[SevenNet-0 (machine-learned potential)] Rb2CdF4 [#139]: formation energy = -2.51 eV atom⁻¹
[SevenNet-l3i5 (machine-learned potential)] BaCdCu2Zn [#119], constrained to the BaCdAu2Zn lattice: lowest optical phonon frequency at Γ (imaginary shown as negative) = 43.46 cm-1
[DFT-r2SCAN] LaYH4 [P4/mmm], 1 + 1 superlattice: c-axis resistivity scaling figure of merit (ρ_0λ) = 17.91 10⁻¹⁶ Ω m²
[DFT-r2SCAN] YCuOTe [#129]: formation energy = -2.03 eV atom⁻¹